Computed values

We ran PBE on the (100) surface of ordered Hf0.5Ti0.5O2 (space group I-4m2) (7.8 Å thin film) and found that its E_vac − E_CBM is 3.80 eV.
We ran PBE on a Cu atom occupying a Mg lattice site (site 2 of 2) in ordered MgSn0.5Si0.5N2 (space group I-4) (site fraction 1/8) and found that its substitution energy E_sub is 3.29 eV.